DFT results

CaB$_{6}$ (110) (Pm$\bar{3}$m), 14.6 Å thick by MACE-MPA-0 (machine-learned potential) -> γ$_{surf}$ 2.47 J m-2
FeB-type TiSi (010), 9.1 Å thick by PET-OMat-S (machine-learned potential) -> γ$_{surf}$ 1.86 J m-2
ZrNbO$_{4}$ (P$\bar{4}$m2) by DFT (LDA) (remark: doubtful) -> density of states within about 0.4 eV of the Fermi energy 0.499 states/eV per atom
GeTiO$_{3}$, $\mathrm{Li_{Ge}}$ in a sheet, 1-in-6 replacement by SCAN (remark: doubtful) -> VBM depth below vacuum 5.81 eV
Ta2O5 (Cmmm), N substituting for O (site 2 of 3), 2% N by DFT-PBE -> calculated widest DOS gap near the Fermi level E$_{F}$ 1.281 eV, calculated E$_{gap}$ (HOMO-LUMO) 0.823 eV [lab value: undoped Ta2O5 (phase not stated): band gap 4.0 eV (approximate)]
molybdomenite (PbSeO$_{3}$), (001) slab, 12.8 Å thick by DFT-PBE -> γ$_{surf}$ 0.10 J m-2
Mn$_{9}$InGa$_{2}$ (P$\bar{6}$2m) by DFT-r2SCAN -> density of states within about 0.4 eV of the Fermi energy 1.030 states/eV per atom, spin polarisation in the vicinity of the Fermi level 26.45 %, max. atomic spin moment m$_{s}$ 2.985 μ_B
SnC (P63mc), (10-10) surface, 12.3 Å film, hydrogen-capped by DFT-PBE -> CBM depth below vacuum 2.92 eV
SnSSe (P2/m), $\mathrm{Te_{Se}}$, 1-in-8 replacement by PBE+D3(BJ) -> energy of substitution 0.55 eV
Cs$_{4}$PdNiSb$_{4}$ (010) (C2/m), 15.1 Å thick by HSEsol (remark: doubtful: the cells may differ in a second way, such as a distortion that only some of them made, so their differences needn't come from the stated change) -> calculated lowest direct bandgap 1.205 eV
InGaP$_{2}$ (100) (Pmn2$_{1}$), 8.0 Å thick by HSE06@PBE -> calculated energy gap 1.97 eV [lab value: bulk Ga0.5In0.5P (alloy, F-43m): band gap 1.9 eV (298 K, direct, random alloy (disordered Ga/In))]
BeZnO$_{2}$ (I$\bar{4}$2d), $\mathrm{Cu_{Be}}$, 1-in-8 replacement by DFT-PBE -> calculated widest DOS gap near the Fermi level E$_{F}$ 1.297 eV, calculated E$_{gap}$ (HOMO-LUMO) 0.000 eV
FeNiB$_{2}$, (010)-oriented film, ≈9-Å-thick layer with the outermost Fe substituted by Mn, indices in the ordered crystal's lattice basis by DFT-PBE -> work function φ 4.99 eV
HfZrTa$_{2}$Te$_{8}$ (P2/m) by LAK (remark: doubtful: it includes the strain energy of another functional's geometry) -> formation enthalpy -0.48 eV per atom
α-cristobalite SiO$_{2}$ (001) (P4$_{1}$2$_{1}$2), 7.0 Å thick by DFT-PBEsol -> CBM depth below vacuum 4.46 eV [lab value: SiO2 (amorphous): electron affinity 0.9 eV (298 K)]
LiTi$_{2}$O$_{4}$ (Imm2), $\mathrm{N_{O}}$ (site 3 of 4), 1-in-20 replacement by RPBE (remark: doubtful: it includes the strain energy of another functional's geometry) -> energy of substitution 2.50 eV